crystal	symmetry	case	method	remark	on-site force constant of Cd along the softest direction [eV/Å²]	middle eigenvalue of the on-site force-constant matrix of Cd [eV/Å²]	on-site spring constant k<sub>max</sub> of cadmium in the direction of greatest stiffness [eV/Å²]
C	Fd-3m	Cd on C's site, charge +1, 3 unpaired electrons	HSE06 hybrid DFT	its small supercell probably lowers the symmetry; from a small supercell, whose images affect the defect strongly	37.4	37.5	37.5